First-principles data

Calculations on Ta4Mo2SiCN4 (Imm2) with PET-OMat-S (machine-learned potential) (remark: doubtful: the cell and its end members may not have kept one structure) yield a ΔE_mix vs. Amm2 Ta2MoCN2 and Amm2 Ta2MoSiN2 of 153.6 meV/atom.